Relaxed structures from a DFT study of an N vacancy near the interface of Si3N4 on GaN(1-100)

They can include metastable forms and reference structures, such as a clean host or a free molecule. Learned potentials proposed many of the starting structures, and made any amorphous part.

A periodic cell (Ga80H18N149Si50, charge -1), relaxed in HSE06:
297
Lattice="12.7344 0 0 0 10.3688 0 -0.7444 -0.0573 24.4299" pbc="T T T"
H 7.78 9.892 0.017
Ga 11.011 2.439 0.536
Ga 4.763 2.455 0.463
Ga 7.864 2.605 0.459
N 4.651 4.471 0.547
N 1.421 4.563 0.647
N 1.483 9.633 0.622
Ga 1.549 2.516 0.669
N 10.902 9.683 0.698
N 10.963 4.453 0.768
N 7.869 4.594 0.825
Ga 4.652 7.685 0.836
Ga 1.371 7.694 0.883
Ga 10.925 7.719 0.931
N 4.798 9.651 0.866
Ga 7.808 7.699 0.989
N 7.839 9.641 1.003
Ga 3.072 5.124 1.549
Ga 12.598 10.336 1.52
N 3.165 1.917 1.611
N 9.42 1.942 1.565
N 12.62 1.919 1.563
N 6.326 1.978 1.592
Ga 3.104 10.326 1.636
Ga 9.421 0.009 1.748
Ga 6.202 5.102 1.665
Ga 12.571 5.138 1.666
N 3.01 7.082 1.719
Ga 6.281 0.043 1.791
Ga 9.424 5.133 1.789
N 6.177 7.047 1.824
N 12.519 7.098 1.834
N 9.388 7.077 1.902
Ga 12.586 2.541 3.434
Ga 3.083 2.557 3.443
N 3.033 4.512 3.438
N 12.579 9.715 3.426
Ga 6.242 2.57 3.452
Ga 9.403 2.553 3.451
N 6.194 4.506 3.52
N 12.573 4.495 3.504
Ga 3.013 7.726 3.537
N 3.03 9.692 3.475
N 9.397 4.49 3.595
Ga 6.184 7.742 3.599
Ga 12.551 7.753 3.606
N 6.219 9.707 3.591
N 9.413 9.715 3.571
Ga 9.382 7.753 3.66
N 1.458 1.928 4.376
N 4.648 1.927 4.416
N 7.82 1.93 4.419
N 11.003 1.925 4.402
Ga 1.443 5.139 4.398
Ga 4.599 5.148 4.42
Ga 1.431 10.343 4.377
Ga 4.604 10.345 4.437
Ga 11.02 10.346 4.429
Ga 7.78 5.149 4.457
Ga 10.995 5.14 4.471
N 1.426 7.098 4.472
N 4.584 7.103 4.491
N 7.77 7.104 4.524
N 10.979 7.098 4.539
Ga 7.812 10.351 4.471
Ga 1.427 2.558 6.234
N 1.41 9.701 6.231
Ga 4.612 2.57 6.258
Ga 7.788 2.567 6.267
Ga 10.977 2.553 6.26
N 1.421 4.512 6.257
N 4.589 4.521 6.273
N 7.761 4.515 6.296
N 10.961 4.503 6.309
Ga 1.409 7.74 6.292
Ga 4.58 7.75 6.308
Ga 7.757 7.747 6.334
Ga 10.953 7.739 6.343
N 4.579 9.707 6.271
N 7.786 9.703 6.29
N 10.988 9.698 6.273
Ga 6.181 -0.015 7.165
N -0.157 1.917 7.194
N 3.012 1.934 7.188
N 6.193 1.941 7.212
N 9.383 1.923 7.196
Ga -0.172 5.135 7.199
Ga 9.349 5.141 7.219
Ga 3.003 5.153 7.202
Ga 6.172 5.159 7.218
N -0.18 7.091 7.221
N 2.99 7.108 7.221
N 6.162 7.114 7.244
N 9.345 7.096 7.241
Ga -0.159 10.332 7.191
Ga 2.984 10.346 7.174
Ga 9.386 10.337 7.174
Ga 3 2.583 9.032
Ga 9.36 2.552 9.046
N -0.196 4.486 9.038
Ga -0.226 7.724 9.041
Ga 2.969 7.755 9.041
N -0.171 9.681 9.031
N 2.973 9.712 9.01
N 6.164 9.726 8.979
N 9.355 9.681 8.987
Ga -0.176 2.534 9.051
Ga 6.179 2.592 9.064
N 2.999 4.532 9.054
N 6.156 4.536 9.061
N 9.302 4.501 9.06
Ga 9.297 7.726 9.07
Ga 6.146 7.769 9.071
Ga 4.578 0.033 9.871
Ga 7.767 -0.018 9.877
Ga 10.916 5.095 9.941
N 10.9 7.049 9.934
N 1.366 7.093 9.943
Ga 10.943 10.287 9.915
N 1.434 1.909 9.992
N 7.775 1.946 9.997
N 10.958 1.874 9.968
N 4.569 1.993 10.009
Ga 1.391 5.132 9.96
Ga 4.589 5.175 10.017
Ga 7.717 5.155 10.042
N 4.547 7.129 9.983
N 7.705 7.108 10.037
Ga 1.408 10.323 9.99
N 7.749 9.683 11.644
N 4.606 9.78 11.643
N 10.876 4.399 11.741
Ga 1.283 7.736 11.746
N 10.931 9.584 11.698
Ga 1.453 2.524 11.835
Ga 10.957 2.457 11.824
N 1.395 4.468 11.782
Ga 10.809 7.642 11.757
Ga 4.474 7.824 11.783
Ga 7.79 2.597 11.86
Ga 4.562 2.673 11.874
N 7.64 4.55 11.905
N 4.6 4.62 11.886
Ga 7.636 7.761 11.896
N 1.422 9.694 11.852
Ga 6.216 0.044 12.549
N 6.167 1.966 12.649
N -0.324 6.957 12.61
Ga 9.344 10.142 12.638
N -0.115 1.854 12.733
Ga -0.256 4.961 12.687
N 2.838 7.103 12.697
Ga -0.24 10.248 12.749
N 9.365 1.734 12.792
Ga 9.313 4.956 12.787
Ga 2.93 5.17 12.76
N 9.245 6.94 12.77
Ga 3.125 10.338 12.762
N 5.982 7.373 12.939
N 3.028 1.933 12.975
Ga 6.1 5.306 13.063
H 6.162 2.144 13.653
N 3.809 9.166 14.134
H 11.955 9.913 14.148
Si 2.633 7.983 14.221
N 8.921 9.195 14.22
N -0.408 4.043 14.315
Si -0.337 7.412 14.275
Si -0.149 2.39 14.434
N 9.223 3.876 14.367
N 3.138 4.354 14.41
Si 5.421 8.556 14.356
N 6.339 9.969 14.376
Si 9.538 2.192 14.518
Si 9.231 7.538 14.451
Si 2.887 2.673 14.646
N 1.013 8.439 14.592
N 10.843 7.507 14.944
N 5.968 5.015 15.015
N 11.13 1.782 15.112
Si 7.838 10.038 15.205
N 1.359 2.149 15.345
N 0.24 6.27 15.385
Si 4.425 4.441 15.545
N 8.348 6.331 15.501
H 11.137 0.877 15.564
N 8.537 1.228 15.635
N 2.822 7.148 15.676
N 4.23 2.679 15.827
Si 9.079 4.681 15.848
Si -0.472 4.831 15.809
N 5.518 7.59 15.758
H 10.914 7.316 15.936
Si 6.689 6.323 16.076
Si 1.215 7.43 16.077
H 7.221 3.532 16.47
N 10.674 4.878 16.49
N 7.637 9.051 16.571
Si 4.135 7.133 16.689
H 6.657 8.815 16.69
N 2.119 0.084 16.859
N 8.155 3.559 16.876
N 4.189 5.396 16.993
Si 1.521 1.725 17.076
H 1.474 4.791 17.06
N 0.525 4.451 17.154
Si 8.549 1.882 17.31
Si 4.335 2.28 17.507
N 0.692 7.999 17.54
H 9.795 9.801 17.683
Si 0.935 9.699 17.832
N 11.936 9.902 17.939
N 4.679 0.636 18.044
N 6.484 6.297 17.95
N 3.757 8.139 18.043
Si 8.412 9.488 18.011
N 2.722 2.502 18.079
Si 10.732 5.337 18.114
Si 3.336 9.871 18.071
N 0.105 1.942 18.157
N 7.61 0.689 18.324
N 9.989 2.084 18.287
N 5.465 3.348 18.344
Si 5.238 5.132 18.318
N 10.805 7.027 18.331
Si 12 8.187 18.484
Si 0.201 3.628 18.608
Si 11.399 1.012 18.688
H 2.13 6.309 18.888
N 9.226 5.131 18.985
N 8.353 8.092 19.027
Si 6.081 0.347 19.086
N 11.448 4.181 19.171
N 1.993 9.838 19.197
Si 6.744 7.543 19.346
Si 9.859 3.498 19.424
Si 9.43 6.833 19.423
Si 3.287 7.078 19.378
N 5.943 9.064 19.461
N 4.567 5.934 19.727
Si 2.582 2.849 19.785
N 1.327 4.051 19.805
H 7.453 4.376 19.944
Si 5.636 2.907 20.061
N -0.183 8.367 20.083
H 5.267 8.985 20.216
N 11.061 0.49 20.38
N 4.063 3.367 20.526
Si 1.442 8.946 20.517
N 5.825 1.252 20.562
N 7.006 3.74 20.596
N 2.822 7.922 20.81
N 2.028 1.71 20.909
H -0.606 3.292 20.898
N 9.476 2.827 20.971
N 9.938 6.878 21.021
Si 3.921 4.975 21.073
N 6.784 7.202 21.053
Si 1.729 5.064 21.201
H 10.659 6.176 21.196
Si 11.863 9.518 21.179
H 2.766 1.132 21.287
H 6.46 6.294 21.371
Si 10.656 1.737 21.589
N -0.602 2.571 21.613
N 0.687 9.755 21.838
Si 8.028 3.235 21.913
Si 1.02 2.348 22.123
Si 5.9 1.024 22.34
N 1.289 6.392 22.317
H 11.683 3.938 22.441
Si 9.785 7.809 22.408
N 1.427 3.967 22.518
Si 2.659 7.511 22.5
Si 6.947 8.245 22.482
N 10.976 9.048 22.528
N 8.527 9.021 22.658
N 5.769 9.593 22.715
N 7.191 2.04 22.938
N 5.805 4.648 22.916
N 8.575 4.552 22.922
N 11.596 4.875 22.868
N 2.72 9.19 23.141
N 10.199 1.31 23.222
N 4.449 1.263 23.341
Si 4.301 5.192 23.32
Si 0.504 5.166 23.371
Si 9.854 10.015 23.392
Si 1.25 10.104 23.388
N 1.097 1.424 23.544
N 3.831 6.848 23.549
Si 10.077 5.139 23.587
Si 7.131 5.301 23.62
Si 4.227 9.933 23.561
N 9.964 6.804 23.745
N 6.995 7.016 23.685
H 0.161 6.854 24.034

A periodic cell (Ga80H18N149Si50, charge -1), relaxed in HSE06:
297
Lattice="12.7344 0 0 0 10.3688 0 -0.7444 -0.0573 24.4299" pbc="T T T"
H 7.738 9.905 0.01
Ga 7.826 2.601 0.444
Ga 4.731 2.439 0.494
Ga 10.986 2.443 0.518
N 4.64 4.464 0.643
N 1.389 4.581 0.633
N 1.468 9.648 0.628
Ga 1.522 2.531 0.655
N 10.899 4.456 0.726
N 7.736 4.609 0.672
N 10.881 9.688 0.693
Ga 1.34 7.704 0.872
Ga 4.616 7.72 0.889
Ga 10.889 7.719 0.916
N 4.778 9.678 0.883
Ga 7.763 7.704 0.963
N 7.811 9.647 0.993
N 9.385 1.952 1.543
Ga 12.578 10.344 1.516
N 3.133 1.928 1.618
N 12.592 1.93 1.552
N 6.307 1.983 1.603
Ga 3.018 5.141 1.583
Ga 12.521 5.144 1.638
Ga 3.074 10.338 1.647
Ga 9.395 0.014 1.735
Ga 6.172 5.127 1.699
Ga 9.329 5.132 1.698
N 2.968 7.095 1.747
Ga 6.266 0.049 1.808
N 6.154 7.064 1.843
N 12.48 7.101 1.822
N 9.338 7.071 1.873
Ga 12.56 2.548 3.425
Ga 9.376 2.559 3.436
N 12.558 9.72 3.421
Ga 3.056 2.564 3.453
Ga 6.223 2.575 3.464
N 3.002 4.518 3.454
N 6.179 4.512 3.536
N 9.346 4.5 3.528
N 12.54 4.501 3.482
N 3.009 9.701 3.486
Ga 2.98 7.736 3.558
Ga 9.351 7.749 3.638
Ga 6.165 7.752 3.617
Ga 12.522 7.756 3.596
N 6.201 9.714 3.605
N 9.39 9.715 3.557
N 1.429 1.934 4.375
N 4.626 1.935 4.42
N 7.803 1.934 4.42
N 10.975 1.931 4.39
Ga 1.405 5.144 4.399
Ga 10.952 5.143 4.433
Ga 4.575 5.155 4.431
Ga 1.406 10.348 4.381
Ga 10.996 10.348 4.42
Ga 4.584 10.351 4.447
Ga 7.764 5.155 4.461
N 1.391 7.103 4.478
N 4.56 7.109 4.499
N 7.753 7.108 4.529
N 10.946 7.1 4.524
Ga 7.799 10.354 4.476
Ga 1.408 2.561 6.236
N 1.394 9.704 6.233
Ga 4.596 2.573 6.264
Ga 7.776 2.569 6.27
Ga 10.959 2.556 6.252
N 1.4 4.514 6.256
N 4.574 4.524 6.279
N 7.751 4.516 6.297
N 10.937 4.507 6.282
Ga 1.387 7.743 6.298
Ga 7.746 7.75 6.34
Ga 10.933 7.739 6.334
Ga 4.564 7.753 6.318
N 4.565 9.711 6.278
N 7.775 9.706 6.293
N 10.973 9.7 6.265
Ga 6.17 -0.013 7.17
N -0.177 1.92 7.191
N 2.994 1.936 7.189
N 6.181 1.943 7.214
N 9.371 1.924 7.197
Ga -0.196 5.135 7.191
Ga 9.339 5.142 7.221
Ga 2.985 5.155 7.205
Ga 6.161 5.16 7.223
N -0.202 7.093 7.22
N 2.971 7.11 7.225
N 6.15 7.116 7.248
N 9.333 7.096 7.245
Ga -0.176 10.333 7.19
Ga 2.969 10.348 7.179
Ga 9.376 10.338 7.177
Ga 2.991 2.583 9.036
N -0.205 4.486 9.032
Ga -0.235 7.723 9.043
Ga 2.961 7.754 9.048
N -0.177 9.681 9.03
N 2.967 9.712 9.014
N 6.159 9.725 8.982
N 9.351 9.68 8.989
Ga -0.184 2.533 9.051
Ga 6.173 2.592 9.069
Ga 9.355 2.551 9.05
N 2.991 4.532 9.055
N 6.152 4.536 9.065
N 9.3 4.5 9.062
Ga 9.293 7.724 9.076
Ga 6.141 7.768 9.079
Ga 4.573 0.031 9.876
Ga 7.763 -0.02 9.881
Ga 10.913 5.093 9.948
N 10.896 7.047 9.94
N 1.358 7.092 9.948
Ga 10.939 10.286 9.917
N 1.426 1.908 9.993
N 7.77 1.945 10
N 10.954 1.873 9.972
N 4.563 1.991 10.011
Ga 1.383 5.131 9.963
Ga 4.582 5.174 10.022
Ga 7.714 5.154 10.048
N 4.541 7.128 9.989
N 7.701 7.106 10.042
Ga 1.402 10.321 9.994
N 7.752 9.68 11.647
N 4.609 9.777 11.648
N 10.885 4.397 11.749
N 10.936 9.581 11.698
Ga 1.455 2.521 11.839
Ga 10.964 2.454 11.831
N 1.399 4.465 11.786
Ga 10.817 7.639 11.765
Ga 1.288 7.731 11.755
Ga 4.478 7.82 11.793
Ga 7.793 2.593 11.866
Ga 4.564 2.669 11.878
N 7.645 4.546 11.91
N 4.603 4.617 11.89
Ga 7.641 7.757 11.905
N 1.427 9.69 11.856
Ga 6.218 0.039 12.556
N -0.317 6.956 12.623
Ga 9.349 10.139 12.639
N -0.107 1.847 12.741
N 6.17 1.961 12.652
Ga -0.248 4.957 12.7
N 2.844 7.098 12.707
N 9.372 1.731 12.795
Ga 9.319 4.952 12.794
Ga 2.934 5.164 12.771
N 9.254 6.936 12.774
Ga -0.235 10.242 12.752
Ga 3.129 10.332 12.77
N 5.989 7.368 12.945
N 3.032 1.929 12.979
Ga 6.104 5.302 13.069
H 6.163 2.141 13.656
N 3.821 9.16 14.139
H 11.962 9.889 14.147
Si 2.649 7.976 14.235
N 8.934 9.19 14.219
N -0.372 4.034 14.328
Si -0.322 7.41 14.291
Si -0.128 2.379 14.447
N 9.249 3.873 14.373
N 3.15 4.349 14.423
Si 5.432 8.55 14.37
N 6.351 9.964 14.381
Si 9.555 2.187 14.521
Si 9.246 7.533 14.457
N 1.032 8.434 14.608
Si 2.9 2.666 14.654
N 5.98 5.009 15.018
N 10.857 7.503 14.957
N 11.146 1.772 15.115
Si 7.854 10.035 15.205
N 1.38 2.133 15.363
N 0.259 6.267 15.397
N 8.371 6.322 15.503
H 11.151 0.867 15.566
N 8.557 1.223 15.637
Si 4.44 4.433 15.559
N 2.846 7.143 15.693
N 4.251 2.666 15.823
Si -0.433 4.82 15.825
N 5.533 7.582 15.772
Si 9.113 4.677 15.857
H 10.923 7.297 15.946
Si 6.709 6.314 16.076
Si 1.238 7.423 16.091
H 7.255 3.524 16.479
N 10.71 4.865 16.498
N 7.658 9.045 16.568
Si 4.152 7.119 16.718
H 6.681 8.805 16.694
N 2.159 0.069 16.875
N 8.19 3.552 16.883
N 4.214 5.38 17.018
Si 1.562 1.714 17.101
H 1.513 4.804 17.074
N 0.567 4.456 17.175
Si 8.586 1.875 17.314
Si 4.368 2.254 17.498
N 0.729 7.99 17.559
H 9.831 9.788 17.664
Si 0.973 9.69 17.847
N 6.527 6.274 17.937
N 11.975 9.9 17.947
N 4.715 0.611 18.034
Si 8.449 9.476 18
N 2.772 2.487 18.097
Si 10.787 5.329 18.12
N 3.784 8.099 18.089
Si 3.373 9.838 18.092
N 0.153 1.945 18.183
N 7.653 0.68 18.323
N 10.031 2.082 18.286
N 5.504 3.322 18.326
Si 5.283 5.114 18.333
N 10.842 7.022 18.324
Si 12.033 8.182 18.491
Si 0.274 3.638 18.645
Si 11.443 1.014 18.693
H 2.204 6.251 18.921
N 9.274 5.121 18.983
N 8.384 8.078 19.009
Si 6.119 0.325 19.067
N 11.503 4.18 19.186
N 2.026 9.831 19.215
Si 6.773 7.526 19.324
Si 9.909 3.496 19.418
Si 9.465 6.827 19.409
N 5.975 9.045 19.428
Si 3.346 7.009 19.453
Si 2.651 2.857 19.806
N 1.42 4.065 19.826
N 4.687 5.909 19.784
H 7.486 4.364 19.918
Si 5.684 2.869 20.027
N -0.158 8.357 20.092
H 5.278 8.965 20.164
N 11.082 0.48 20.379
N 5.866 1.224 20.547
Si 1.471 8.932 20.529
N 4.144 3.346 20.558
N 7.039 3.721 20.564
N 2.858 7.92 20.844
N 2.072 1.716 20.919
H -0.594 3.312 20.909
N 9.508 2.824 20.965
N 9.971 6.894 21.006
N 6.84 7.228 21.04
Si 4.208 4.917 21.232
Si 1.913 5.072 21.243
H 10.713 6.216 21.189
Si 11.88 9.508 21.179
H 2.779 1.101 21.294
H 6.402 6.369 21.348
Si 10.682 1.728 21.582
N -0.584 2.569 21.601
N 0.699 9.749 21.843
Si 8.055 3.224 21.874
Si 1.04 2.355 22.11
Si 5.885 1.034 22.325
N 1.319 6.384 22.329
H 11.656 3.95 22.419
Si 9.778 7.823 22.388
N 1.425 3.967 22.509
Si 2.649 7.527 22.535
Si 6.942 8.278 22.46
N 10.976 9.053 22.527
N 5.58 4.878 22.613
N 8.523 9.037 22.648
N 5.761 9.614 22.712
N 7.151 2.091 22.918
N 8.506 4.59 22.855
N 11.564 4.883 22.852
N 10.19 1.316 23.212
N 2.719 9.216 23.151
Si 0.491 5.16 23.329
N 4.45 1.279 23.353
Si 4.069 5.175 23.449
Si 9.851 10.021 23.386
Si 1.246 10.117 23.393
N 1.092 1.434 23.541
Si 10.025 5.153 23.546
Si 7.007 5.337 23.459
N 3.765 6.868 23.635
Si 4.221 9.949 23.573
N 9.919 6.813 23.726
N 6.918 7.037 23.653
H 0.141 6.924 23.994
